Task: estimate the B3LYP result for Ga3PAsSb (P3m1) (at the lattice parameters of Al3PAsSb) (remark: doubtful: the run may have ended in a false, metastable or unconverged electronic or spin state).
Answer: computed direct band gap 0.329 eV

Task: estimate the DFT-LDA result for C6H16B2Cl4N2 (P-1) (+3% biaxial strain in the (001) plane).
Answer: computed direct band gap 5.986 eV